Simulation summary

[r2SCAN ΔSCF on r2SCAN+rVV10 geometries] clean (10-10) surface of GaN, surface Ga atom (bonded to 3 N, and to Cl of the adsorbate; 0.2 Å below the adsorbate-free surface's top heavy atom) beside intact adsorbed Cl2, coverage 1.01 per nm² (remark: its lab check passed, but had no case like this; at best metastable, as a reacted form is lower): binding energy offset of the gallium 2p3/2 photoemission peak from the substrate's own peak = 0.67 eV, Ga 2p3/2 initial-state shift vs. the substrate line = 0.65 eV, ΔBE_final(Ga 2p3/2) vs. substrate peak = 0.02 eV
[HSE06 ΔSCF on r2SCAN+rVV10 geometries] bare β-Ga2O3(010), surface Ga atom (bonded to 3 O, and to Cl of the adsorbate; 0.1 Å below the adsorbate-free surface's top heavy atom; one of 2 alike) beside the adsorbed product of the step TiCl4 → TiCl3* + Cl*, coverage 0.73 per nm² (remark: its lab check passed, but had no case like this; the surface is metastable, as it has a lower form; the product may have lower forms): binding energy offset of the gallium 2p3/2 photoemission peak from the substrate's own peak = 0.64 eV
[HSE06 ΔSCF on r2SCAN+rVV10 geometries] hydroxylated wz-ZnO(0001) (5.6 μ-OH nm⁻²), Ga atom (in C4H12GaN2; bonded to 2 N, and to 2 O of the surface) of the adsorbed product of the step O-H* + Ga(NMe2)3 → O-Ga(NMe2)2* + HNMe2, coverage 0.92 per nm² (remark: not checked against measurements; the slab has an unscreened polarization field; the product may have lower forms): core-level Ga 2p3/2 binding-energy shift (relative to Ga bonded to 3 N in gaseous Ga(NMe2)3) = -3.06 eV
[HSE06 ΔSCF on r2SCAN+rVV10 geometries] (101) face of alpha-cristobalite SiO2 carrying 4.9 hydroxyls per square nanometre as single silanols, Ga atom (in C4H10GaO3; bonded to 2 C, and to O of the surface) of the adsorbed product of the step O-GaEt2* + O3 → O-GaEt(CH2CH2-OOOH)* (earlier: GaEt3 binds at O-H and loses Et as C2H6), coverage 0.61 per nm² (remark: not checked against measurements; the product may have lower forms): shift in Ga 2p3/2 binding energy from Ga bonded to 3 C in gas-phase GaEt3 = 0.19 eV
[HSE06 ΔSCF on r2SCAN+rVV10 geometries] bare (-111) surface of monoclinic HfO2, Ga atom (in C4H10Ga; bonded to 2 C, and to 2 O of the surface) of the adsorbed product of the step GaEt3 → GaEt2* + Et*, coverage 0.76 per nm² (remark: not checked against measurements; the product may have lower forms): shift in Ga 2p3/2 binding energy from Ga bonded to 3 C in gas-phase GaEt3 = -0.71 eV
[r2SCAN ΔSCF on r2SCAN+rVV10 geometries] clean Ta(110), Ga atom (in C2H6Ga; bonded to 2 C, and to 4 Ta of the surface) of the adsorbed product of the step GaMe3 → GaMe2* + Me*, coverage 0.81 per nm² (remark: not checked against measurements; the product may have lower forms): work-function-corrected Ga 2p3/2 core-level shift relative to Ga bonded to 3 C in gaseous GaMe3 (adsorbate-free surface Φ added) = -2.13 eV, initial-state part of the Ga 2p3/2 shift (relative to Ga bonded to 3 C in gaseous GaMe3, after adding the adsorbate-free surface's work function) = 1.20 eV, final-state (screening) part of the Ga 2p3/2 shift (relative to Ga bonded to 3 C in gaseous GaMe3, after adding the adsorbate-free surface's work function) = -3.33 eV
[PBEsol ΔSCF on r2SCAN+rVV10 geometries] hydroxylated bixbyite In2O3(111), with 3.4 bridging OH per nm², Ga atom (in CH4GaO; bonded to O and C, and to 2 O of the surface) of the adsorbed product of the step O-GaMe2* + H2O → O-GaMe(OH)* + CH4 (earlier: GaMe3 binds at O-H and loses Me as CH4), coverage 0.56 per nm² (remark: not checked against measurements; the product may have lower forms): ΔBE(Ga 2p3/2) relative to Ga bonded to 3 C in GaMe3(g) = -1.60 eV
[r2SCAN ΔSCF on r2SCAN+rVV10 geometries] amorphous Si3N4 slab with 4.3 F/nm² and 4.3 NH/nm² on its surface, Ga atom (bonded to 3 C, and to N of the surface) of intact adsorbed GaMe3, coverage 0.86 per nm² (remark: not checked against measurements; one small patch, and a learned potential made the glass; the surface is metastable, as it has a lower form): ΔBE(Ga 2p3/2) relative to Ga bonded to 3 C in GaMe3(g) = -2.21 eV, initial-state part of the Ga 2p3/2 shift relative to Ga bonded to 3 C in gaseous GaMe3 = -1.06 eV, screening contribution to the Ga 2p3/2 binding-energy shift relative to gas-phase TMGa (Ga bonded to 3 C) = -1.15 eV
[HSE06 ΔSCF on r2SCAN+rVV10 geometries] clean (111) surface of Cu2O, Ga atom (in C2H6Ga; bonded to 2 C, and to 2 O of the surface) of reacted GaMe3 (split into C2H6Ga (on O) and CH3O (with O from the slab, with no bond to the surface)), coverage 0.81 per nm² (remark: not checked against measurements; another termination may be more stable; the surface is metastable, as it has a lower form; includes a rearrangement of the slab; other products may be lower): ΔBE(Ga 2p3/2) relative to Ga bonded to 3 C in GaMe3(g) = -1.14 eV
[r2SCAN ΔSCF on r2SCAN+rVV10 geometries] p(2×2) asymmetric-dimer phase of clean Si0.5Ge0.5(100), Ga atom (in C4H10Ga; bonded to 2 C, and to Ge of the surface) of reacted GaEt3 (split into C4H10Ga (on Ge) and C2H5 (on Si)), coverage 0.82 per nm² (remark: not checked against measurements; one random arrangement of the alloy; other products may be lower): shift in Ga 2p3/2 binding energy from Ga bonded to 3 C in gas-phase GaEt3 = -0.84 eV, initial-state part of the Ga 2p3/2 shift (relative to Ga bonded to 3 C in gaseous GaEt3) = 1.37 eV, final-state (screening) part of the Ga 2p3/2 shift (relative to Ga bonded to 3 C in gaseous GaEt3) = -2.21 eV
[HSE06 ΔSCF on r2SCAN+rVV10 geometries] amorphous InGaZnO4 with 6.9 OH groups/nm², surface Ga atom (bonded to 3 O, and to N of the adsorbate; 1.1 Å below the adsorbate-free surface's top heavy atom) beside the adsorbed product of the step O-Zr(C5H5)(NMe2)2* + H2O → O-Zr(C5H5)(NMe2)(OH)* + HNMe2 (earlier: ZrCp(NMe2)3 binds at O-H and loses NMe2 as HNMe2), coverage 0.86 per nm² (remark: its lab check passed, but had no case like this; one small patch, and a learned potential made the glass; the surface is metastable, as it has a lower form; the product may have lower forms): binding energy offset of the gallium 2p3/2 photoemission peak from the substrate's own peak = 0.21 eV